Q: What does r2SCAN give for FrH2Na (space group P4/nmm)?
A: The closest Na–H contact distance is 2.26 Å and the closest Fr–H contact distance is 3.18 Å.

Task: estimate the r2SCAN+rVV10 result for Ag2AuSbTe4 (space group P2/m).
Answer: closest Au–Te contact distance 2.66 Å, closest Ag–Te contact distance 2.81 Å and closest Sb–Te contact distance 3.04 Å

Task: estimate the r2SCAN result for Ni4Sc3 (space group R-3).
Answer: closest Sc–Ni contact distance 2.55 Å and Ni–Ni nearest-neighbor distance 2.59 Å

Q: What does r2SCAN+rVV10 give for C20H10Cl2N2O2 (space group P-1)?
A: The closest H–N contact distance is 1.02 Å, the closest C–H contact distance is 1.08 Å, the closest C–O contact distance is 1.25 Å, the closest C–N contact distance is 1.36 Å, the C–C nearest-neighbor distance is 1.37 Å and the closest C–Cl contact distance is 1.74 Å.

Q: What does r2SCAN give for Ti6PdAu (space group Pm-3)?
A: The Ti–Ti nearest-neighbor distance is 2.52 Å, the closest Ti–Au contact distance is 2.83 Å and the closest Ti–Pd contact distance is 2.84 Å.

Task: estimate the r2SCAN+rVV10 result for C11H15ClN4O2 (space group P-1).
Answer: closest C–H contact distance 1.09 Å, closest O–N contact distance 1.23 Å, closest C–N contact distance 1.30 Å, C–C nearest-neighbor distance 1.41 Å and closest C–Cl contact distance 1.73 Å

Task: estimate the r2SCAN result for AuCsN12 (space group C2/c).
Answer: N–N nearest-neighbor distance 1.14 Å, closest Au–N contact distance 2.04 Å and closest Cs–N contact distance 3.27 Å

Q: What does r2SCAN+rVV10 give for Ce2LaRb3S6 (space group C2/m)?
A: The closest Ce–S contact distance is 2.88 Å, the closest La–S contact distance is 2.91 Å and the closest Rb–S contact distance is 3.34 Å.